* Li2PbGeS4(100) in #121, 13.0 Å thick film: r²SCAN average nearest-neighbor distance 2.368 angstrom, vertical distance between the film's topmost and bottommost nuclei 12.52 angstrom, minimum interatomic distance 2.188 angstrom
* Hg2SeTe(11-20) in #156, 6.9 Å thick film: PBE average nearest-neighbor distance 2.702 angstrom, vertical distance between the film's topmost and bottommost nuclei 5.064 angstrom, minimum interatomic distance 2.632 angstrom
* MgHgS2 in R3m, (11-20) surface, 4.1 Å film: PBE average nearest-neighbor distance 2.397 angstrom, vertical distance between the film's topmost and bottommost nuclei 2.064 angstrom, minimum interatomic distance 2.389 angstrom
* NbV in Cmmm, (100) surface, 4.8 Å film: PBE average nearest-neighbor distance 2.557 angstrom, vertical distance between the film's topmost and bottommost nuclei 2.950 angstrom, minimum interatomic distance 2.514 angstrom
* KNi2Se2(100) in #139, 7.7 Å thick film: r²SCAN average nearest-neighbor distance 2.505 angstrom, vertical distance between the film's topmost and bottommost nuclei 6.380 angstrom, minimum interatomic distance 2.242 angstrom
* Cu2GaBS4 in I-4, (100) surface, 10.2 Å film: PBEsol average nearest-neighbor distance 2.023 angstrom, vertical distance between the film's topmost and bottommost nuclei 10.32 angstrom, minimum interatomic distance 1.799 angstrom
* TaRu2Al(110) in #123, 4.4 Å thick film: PBE average nearest-neighbor distance 2.580 angstrom, vertical distance between the film's topmost and bottommost nuclei 2.316 angstrom, minimum interatomic distance 2.567 angstrom
* Sr2CuO2Br2(100) in #139, 6.0 Å thick film: PBE average nearest-neighbor distance 2.507 angstrom, vertical distance between the film's topmost and bottommost nuclei 4.369 angstrom, minimum interatomic distance 1.902 angstrom
* rocksalt PbTe(001), 16.1 Å thick film: PBEsol average nearest-neighbor distance 3.106 angstrom, vertical distance between the film's topmost and bottommost nuclei 12.85 angstrom, minimum interatomic distance 3.043 angstrom
* GeSiO4(110) in #20, 10.0 Å thick film: PBEsol average nearest-neighbor distance 1.663 angstrom, vertical distance between the film's topmost and bottommost nuclei 6.521 angstrom, minimum interatomic distance 1.623 angstrom
* GaAl4AsSb4 in P1, (010) surface, 4.3 Å film: r²SCAN average nearest-neighbor distance 2.530 angstrom, vertical distance between the film's topmost and bottommost nuclei 2.961 angstrom, minimum interatomic distance 2.388 angstrom
* Ga2Se3(0001) in #178, 6.4 Å thick film: PBEsol average nearest-neighbor distance 2.396 angstrom, vertical distance between the film's topmost and bottommost nuclei 4.260 angstrom, minimum interatomic distance 2.354 angstrom
* Ta2WRu(110) in #123, 11.2 Å thick film: PBEsol average nearest-neighbor distance 2.673 angstrom, vertical distance between the film's topmost and bottommost nuclei 8.912 angstrom, minimum interatomic distance 2.574 angstrom
* W2S3Se in #8, two-dimensional structure, N = 3 layers: PBE+D3(BJ) average nearest-neighbor distance 2.428 angstrom, out-of-plane distance between the outermost atoms 15.68 angstrom, mean layer spacing 6.184 angstrom
* MnPBr(100) in #29, 8.8 Å thick film: PBE (remark: not the ground state) average nearest-neighbor distance 2.297 angstrom, vertical distance between the film's topmost and bottommost nuclei 10.60 angstrom, minimum interatomic distance 2.140 angstrom
* Ru2HgSi(110) in #123, 8.3 Å thick film: PBEsol average nearest-neighbor distance 2.531 angstrom, vertical distance between the film's topmost and bottommost nuclei 6.763 angstrom, minimum interatomic distance 2.405 angstrom
* Re3Co(10-10) in #194, 9.2 Å thick film: LDA average nearest-neighbor distance 2.572 angstrom, vertical distance between the film's topmost and bottommost nuclei 7.441 angstrom, minimum interatomic distance 2.519 angstrom
* HfPdSi(010) in #62, 7.8 Å thick film: PBE average nearest-neighbor distance 2.535 angstrom, vertical distance between the film's topmost and bottommost nuclei 6.075 angstrom, minimum interatomic distance 2.412 angstrom
* WMoGeSi3(110) in #99, 9.1 Å thick film: PBEsol average nearest-neighbor distance 2.528 angstrom, vertical distance between the film's topmost and bottommost nuclei 7.191 angstrom, minimum interatomic distance 2.476 angstrom
* CoNi3Si4(001) in #11, 7.7 Å thick film: PBE average nearest-neighbor distance 2.285 angstrom, vertical distance between the film's topmost and bottommost nuclei 6.720 angstrom, minimum interatomic distance 2.259 angstrom
* ThSb2 in P4/nmm, (100) surface, 6.5 Å film: r²SCAN average nearest-neighbor distance 3.124 angstrom, vertical distance between the film's topmost and bottommost nuclei 4.458 angstrom, minimum interatomic distance 3.089 angstrom
* monoclinic InGaO3 in C2/m, (001) surface, 5.9 Å film: PBEsol average nearest-neighbor distance 1.889 angstrom, vertical distance between the film's topmost and bottommost nuclei 4.900 angstrom, minimum interatomic distance 1.809 angstrom
* orthorhombic MgGeN2(010), 6.6 Å thick film: PBEsol average nearest-neighbor distance 1.860 angstrom, vertical distance between the film's topmost and bottommost nuclei 5.321 angstrom, minimum interatomic distance 1.749 angstrom
* Ba6SiGeI4(010) in #43, 7.1 Å thick film: PBE average nearest-neighbor distance 3.289 angstrom, vertical distance between the film's topmost and bottommost nuclei 3.907 angstrom, minimum interatomic distance 3.087 angstrom